Simulation summary

Task: estimate the DFT (r2SCAN) result for the zinc zirconium nitride ZnZrN2 (#26).
Answer: rigidity modulus 44.5 GPa and modulus of elasticity in tension 121 GPa

Task: estimate the r²SCAN+U+rVV10 result for Cu2GeO3 (#59).
Answer: rigidity modulus 36 GPa and modulus of elasticity in tension 97 GPa